According to r2SCAN, ZrRhIn2 in Cmcm has a Vzz at the Zr nucleus of 10.1 ×10²¹ V/m², an EFG asymmetry parameter η at the Zr site of 0.13, a magnitude of the Zr quadrupole coupling constant of 42.9 MHz, a highest-frequency Zr NQR line of 12.8 MHz, a Vzz at the Rh nucleus of 6.21 ×10²¹ V/m² and an EFG asymmetry parameter η at the Rh site of 0.16.

According to r2SCAN, Cu12GeSi3 in P4/mmm has a Vzz at the Ge nucleus of 1.18 ×10²¹ V/m², an EFG asymmetry parameter η at the Ge site of 0.00, a magnitude of the Ge quadrupole coupling constant of 5.59 MHz and a highest-frequency Ge NQR line of 0.932 MHz.

At the r²SCAN+rVV10 level, C3H6ClNO in P21/c shows a Vzz at the O nucleus of -12.7 ×10²¹ V/m², an EFG asymmetry parameter η at the O site of 0.63, a magnitude of the O quadrupole coupling constant of 7.89 MHz, a highest-frequency O NQR line of 2.22 MHz, a Vzz at the N nucleus of -5.14 ×10²¹ V/m² and an EFG asymmetry parameter η at the N site of 0.42.

According to r2SCAN, Ca8PdAg2 in C2/m has a Vzz at the Pd nucleus of -1.85 ×10²¹ V/m², an EFG asymmetry parameter η at the Pd site of 0.98, a magnitude of the Pd quadrupole coupling constant of 29.5 MHz, a highest-frequency Pd NQR line of 7.84 MHz, a Vzz at the Ag nucleus of 0.62 ×10²¹ V/m² and an EFG asymmetry parameter η at the Ag site of 0.81.

According to r²SCAN+U+rVV10, Tl2Ni(SeO3)2 in C2/m has a Vzz at the Tl nucleus of -17.6 ×10²¹ V/m², an EFG asymmetry parameter η at the Tl site of 0.21, a Vzz at the Ni nucleus of 22.0 ×10²¹ V/m², an EFG asymmetry parameter η at the Ni site of 0.07, a magnitude of the Ni quadrupole coupling constant of 86.3 MHz and a highest-frequency Ni NQR line of 43.2 MHz.

At the r2SCAN level, KAlCr2O8 in P-3m1 shows a Vzz at the K nucleus of -1.82 ×10²¹ V/m², an EFG asymmetry parameter η at the K site of 0.00, a magnitude of the K quadrupole coupling constant of 2.65 MHz, a highest-frequency K NQR line of 1.32 MHz, a Vzz at the Al nucleus of -0.128 ×10²¹ V/m² and an EFG asymmetry parameter η at the Al site of 0.00.

At the r2SCAN level, Ti4GaPN2 in P-6m2 shows a Vzz at the N nucleus of 0.05 ×10²¹ V/m², an EFG asymmetry parameter η at the N site of 0.00, a magnitude of the N quadrupole coupling constant of 0.026 MHz and a highest-frequency N NQR line of 0.019 MHz.

At the r2SCAN level, CrFe6Ge in Pm-3 shows a Vzz at the Cr nucleus of 0.00 ×10²¹ V/m², a Vzz at the Fe nucleus of -7.00 ×10²¹ V/m², an EFG asymmetry parameter η at the Fe site of 0.25 and a Vzz at the Ge nucleus of 0.00 ×10²¹ V/m².

According to r2SCAN, YIrAl4Si2 in P4/mmm has a Vzz at the Y nucleus of 3.30 ×10²¹ V/m², an EFG asymmetry parameter η at the Y site of 0.00, a Vzz at the Al nucleus of -3.48 ×10²¹ V/m², an EFG asymmetry parameter η at the Al site of 0.84, a magnitude of the Al quadrupole coupling constant of 12.3 MHz and a highest-frequency Al NQR line of 3.35 MHz.

According to r²SCAN+U, Na3LiMn2O6 in C2/m has a Vzz at the Li nucleus of 0.058 ×10²¹ V/m², an EFG asymmetry parameter η at the Li site of 0.16, a magnitude of the Li quadrupole coupling constant of 0.056 MHz, a highest-frequency Li NQR line of 0.028 MHz, a Vzz at the Mn nucleus of 1.11 ×10²¹ V/m² and an EFG asymmetry parameter η at the Mn site of 0.04.

According to r2SCAN, LaPdZn3 in P63/mmc has a Vzz at the La nucleus of 0.80 ×10²¹ V/m², an EFG asymmetry parameter η at the La site of 0.00, a magnitude of the La quadrupole coupling constant of 3.99 MHz, a highest-frequency La NQR line of 0.855 MHz, a Vzz at the Pd nucleus of -3.47 ×10²¹ V/m² and an EFG asymmetry parameter η at the Pd site of 0.00.

At the r2SCAN level, NbZnGa2 in P4/mmm shows a Vzz at the Nb nucleus of 0.94 ×10²¹ V/m², an EFG asymmetry parameter η at the Nb site of 0.00, a magnitude of the Nb quadrupole coupling constant of 7.28 MHz, a highest-frequency Nb NQR line of 1.21 MHz, a Vzz at the Zn nucleus of 4.25 ×10²¹ V/m² and an EFG asymmetry parameter η at the Zn site of 0.00.

According to r²SCAN+U+rVV10, LiFe2Br6 in C2/c has a Vzz at the Li nucleus of -0.039 ×10²¹ V/m², an EFG asymmetry parameter η at the Li site of 0.96, a magnitude of the Li quadrupole coupling constant of 0.037 MHz, a highest-frequency Li NQR line of 0.021 MHz, a Vzz at the Fe nucleus of 6.55 ×10²¹ V/m² and an EFG asymmetry parameter η at the Fe site of 0.64.

According to r²SCAN+U, CaMo(PO4)2 in C2/m has a Vzz at the Ca nucleus of -4.05 ×10²¹ V/m², an EFG asymmetry parameter η at the Ca site of 0.73, a magnitude of the Ca quadrupole coupling constant of 3.99 MHz, a highest-frequency Ca NQR line of 0.806 MHz, a Vzz at the Mo nucleus of 15.5 ×10²¹ V/m² and an EFG asymmetry parameter η at the Mo site of 0.54.

At the r²SCAN+rVV10 level, KCdIrCl6 in P312 shows a Vzz at the Cl nucleus of 17.3 ×10²¹ V/m², an EFG asymmetry parameter η at the Cl site of 0.68, a magnitude of the Cl quadrupole coupling constant of 34.2 MHz and a highest-frequency Cl NQR line of 18.4 MHz.

According to r²SCAN+rVV10, SrSn3Sb4 in Pnma has a Vzz at the Sr nucleus of -0.81 ×10²¹ V/m², an EFG asymmetry parameter η at the Sr site of 0.51, a magnitude of the Sr quadrupole coupling constant of 5.97 MHz and a highest-frequency Sr NQR line of 0.974 MHz.